First-principles data

r2SCAN meta-GGA run on ZnMg2O3 in Cc (remark: signs depend on the cell's orientation) finished: r33 Pockels coefficient = -1.90 pm/V, r11 Pockels coefficient = 1.43 pm/V, r62 Pockels coefficient = -1.40 pm/V, r21 Pockels coefficient = -1.39 pm/V, r13 Pockels coefficient = 1.05 pm/V, r51 Pockels coefficient = 0.99 pm/V
r²SCAN and r²SCAN+rVV10 run on InSbSe in Cm (remark: signs depend on the cell's orientation) finished: r33 Pockels coefficient = -7.90 pm/V, r51 Pockels coefficient = -6.32 pm/V, r42 Pockels coefficient = -4.07 pm/V, r21 Pockels coefficient = -3.72 pm/V, r13 Pockels coefficient = -2.94 pm/V, r23 Pockels coefficient = -2.93 pm/V
r²SCAN and r²SCAN+rVV10 run on Ga2SrTe4 in I422 (remark: signs depend on the cell's orientation) finished: r41 Pockels coefficient = -0.50 pm/V
r2SCAN meta-GGA run on α-Zn3BO7P (remark: signs depend on the cell's orientation) finished: r62 Pockels coefficient = 1.09 pm/V, r31 Pockels coefficient = -0.59 pm/V, r53 Pockels coefficient = -0.59 pm/V, r23 Pockels coefficient = -0.57 pm/V, r11 Pockels coefficient = 0.54 pm/V, r33 Pockels coefficient = -0.38 pm/V
r2SCAN meta-GGA run on Pr3WO9B in P6_3 (remark: signs depend on the cell's orientation) finished: r33 Pockels coefficient = 2.35 pm/V, r13 Pockels coefficient = -0.17 pm/V, r41 Pockels coefficient = -0.13 pm/V, r51 Pockels coefficient = -0.02 pm/V
r2SCAN meta-GGA run on CdSiN2 in Pna2_1 (remark: signs depend on the cell's orientation) finished: r13 Pockels coefficient = -0.50 pm/V, r42 Pockels coefficient = 0.48 pm/V, r33 Pockels coefficient = -0.42 pm/V, r51 Pockels coefficient = -0.24 pm/V, r23 Pockels coefficient = 0.19 pm/V
r²SCAN and r²SCAN+rVV10 run on Cd2ZnTe3 in Cc (remark: signs depend on the cell's orientation) finished: r13 Pockels coefficient = 2.82 pm/V, r51 Pockels coefficient = 2.81 pm/V, r53 Pockels coefficient = -0.07 pm/V, r31 Pockels coefficient = -0.03 pm/V
r2SCAN meta-GGA run on LaGeBO5 in P31 (remark: signs depend on the cell's orientation) finished: r33 Pockels coefficient = 0.51 pm/V, r11 Pockels coefficient = -0.48 pm/V, r22 Pockels coefficient = -0.41 pm/V, r51 Pockels coefficient = -0.34 pm/V, r41 Pockels coefficient = -0.19 pm/V, r13 Pockels coefficient = -0.10 pm/V
r2SCAN meta-GGA run on Lu5Y3O12 in I212121 (remark: signs depend on the cell's orientation) finished: r41 Pockels coefficient = -0.14 pm/V, r63 Pockels coefficient = -0.08 pm/V, r52 Pockels coefficient = -0.07 pm/V
r2SCAN meta-GGA run on BeZnS2 in Cm (remark: signs depend on the cell's orientation) finished: r11 Pockels coefficient = -0.84 pm/V, r42 Pockels coefficient = 0.65 pm/V, r31 Pockels coefficient = 0.52 pm/V, r33 Pockels coefficient = -0.51 pm/V, r23 Pockels coefficient = 0.49 pm/V, r53 Pockels coefficient = 0.47 pm/V
r2SCAN meta-GGA run on Ta7LuO19 in P-6c2 (remark: signs depend on the cell's orientation) finished: r22 Pockels coefficient = -0.09 pm/V
r2SCAN meta-GGA run on AlMg2BiO6 in R3 (remark: signs depend on the cell's orientation) finished: r13 Pockels coefficient = 3.54 pm/V, r22 Pockels coefficient = 1.46 pm/V, r11 Pockels coefficient = -1.33 pm/V, r51 Pockels coefficient = 0.36 pm/V, r33 Pockels coefficient = 0.35 pm/V, r41 Pockels coefficient = 0.03 pm/V
r²SCAN and r²SCAN+rVV10 run on Al5Sb3Te3 in Pmm2 (remark: signs depend on the cell's orientation) finished: r13 Pockels coefficient = -2.48 pm/V, r51 Pockels coefficient = -2.44 pm/V, r42 Pockels coefficient = 1.97 pm/V, r23 Pockels coefficient = 1.90 pm/V, r33 Pockels coefficient = -0.93 pm/V
r2SCAN meta-GGA run on ZnGa2SeS3 in P1 (remark: signs depend on the cell's orientation) finished: r41 Pockels coefficient = 2.72 pm/V, r52 Pockels coefficient = 2.71 pm/V, r63 Pockels coefficient = 2.66 pm/V, r11 Pockels coefficient = 0.44 pm/V, r53 Pockels coefficient = 0.43 pm/V, r31 Pockels coefficient = 0.32 pm/V
r²SCAN and r²SCAN+rVV10 run on SnAg2BaSeS3 in P1 (remark: signs depend on the cell's orientation) finished: r62 Pockels coefficient = 1.83 pm/V, r13 Pockels coefficient = 1.74 pm/V, r31 Pockels coefficient = 1.50 pm/V, r23 Pockels coefficient = -1.50 pm/V, r42 Pockels coefficient = -0.73 pm/V, r51 Pockels coefficient = 0.60 pm/V
r²SCAN and r²SCAN+rVV10 run on Al4Sb3As in P-43m (remark: signs depend on the cell's orientation) finished: r41 Pockels coefficient = 1.47 pm/V